Computed values

| crystal | case | functional | remark | ¹¹⁹Sn isotropic hyperfine parameter [MHz] | axial component b of the tin-119 hyperfine tensor (A∥ = A_iso + 2b) [MHz] |
|---|---|---|---|---|---|
| cassiterite (SnO2) | indium–indium defect pair (In_Sn–In_Sn), charge -1, spin 1/2, about Cs symmetry, nucleus: Sn with 6 O at 2.05 to 2.08 Å, 4.76 Å from the atom with the most spin, mean of 2 alike | DD-PBE0 on HSE06 geometries | the isotropic part lacks core polarization | 15.3 | -0.97 |